La2FeGe4 (010) surface [Amm2], 8.7 Å film by DFT (PBEsol) → surface energy 1.32 J/m2